DFT results

- MoSeTe (space group R3m, #160): r²SCAN conduction-band effective mass 0.50 m0
- NbAlO4 (space group P-4m2, #115): AM05 (remark: doubtful) conduction-band effective mass 0.69 m0
- beta-Si3N4, at a pressure of 15 GPa: r²SCAN conduction-band effective mass 0.49 m0; vs observed: Si3N4 (amorphous): electron mass = 0.5 m_e (film, approximate value)
- Sb2PClI2 (space group Pmc21, #26): LDA conduction-band effective mass 0.41 m0
- Ti2LaKO6 (space group Pmm2, #25), strained +1.8% in shear between [001] and [010]: PBEsol (remark: doubtful) conduction-band effective mass 0.60 m0
- double perovskite AlSr2SbO6, at a pressure of 20 GPa: PBE+D4 conduction-band effective mass 0.36 m0
- InBN2 (space group P3m1, #156): r²SCAN conduction-band effective mass 0.20 m0
- Nb4Li2O11 (space group C2/m, #12), at a pressure of 12 GPa: rev-vdW-DF2 (remark: doubtful) conduction-band effective mass 1.04 m0
- SnGeSeTe (space group R3m): r²SCAN conduction-band effective mass 0.23 m0
- cubic ZrOS: r²SCAN+rVV10 conduction-band effective mass 0.96 m0
- Mg2IBr3, sheet: GLLB-SC conduction-band effective mass 0.35 m0
- LiNa5S6 (space group Amm2, #38), +2.4% biaxial strain parallel to (010), zero out-of-plane strain: PBEsol conduction-band effective mass 0.36 m0
- α-NaOH, +4.5% isotropic strain within the (001) plane: r²SCAN conduction-band effective mass 0.53 m0
- Bi2Te3 (space group R-3m, #166), -0.75% isotropic strain within the (0001) plane: optB86b-vdW (remark: doubtful: the gap is so narrow that the bands may be inverted) conduction-band effective mass 0.08 m0; vs observed: unstrained Bi2Te3 (tetradymite, R-3m): electron mass = 0.58 m_e (density-of-states)
- monoclinic YLiO2 (space group P21/c, #14), -1.2% isotropic strain within the (001) plane: vdW-DF-cx conduction-band effective mass 0.48 m0
- SnHfS4 (space group P-3m1, #164), uniaxial [11-20] strain of +1.6%: optB88-vdW conduction-band effective mass 0.48 m0
- WMo2S6 (space group Cm), +3% biaxial strain in the (001) plane, other dimensions held: PBE+D3(BJ) (remark: doubtful) conduction-band effective mass 0.55 m0
- ordered Hf0.5Zr0.25Ti0.25O2 (space group Cm, #8), -2% isotropic strain within the (010) plane: PBE conduction-band effective mass 0.95 m0
- Lu2ScAlO6 (space group I4/m), at 4 GPa: PBEsol conduction-band effective mass 0.91 m0
- InScSi2O7 (space group C2, #5), strained +1.5% in shear between [010] and [001]: PBE conduction-band effective mass 0.54 m0
- alpha-quartz GeO2 (space group P3221): LDA+U conduction-band effective mass 0.43 m0
- ordered Si0.25Ge0.75O2 (space group C2, #5): LDA conduction-band effective mass 0.52 m0
- CaZrO3 (space group Cm), -2.4% biaxial strain in the (010) plane, other dimensions held: PBE conduction-band effective mass 1.18 m0
- TiCd2SiO6 (space group Fm-3m, #225): r²SCAN conduction-band effective mass 0.25 m0